Simulation summary

| Crystal | Space group | Method | Elastic stiffness constant C11 [GPa] | Elastic stiffness constant C12 [GPa] | Elastic stiffness constant C13 [GPa] | Elastic stiffness constant C22 [GPa] | Elastic stiffness constant C23 [GPa] | Elastic stiffness constant C33 [GPa] |
|---|---|---|---|---|---|---|---|---|
| YBiO2Se | P21/m, monoclinic | DFT (r2SCAN) | 132 | 57.4 | 55.6 | 151 | 69.5 | 154 |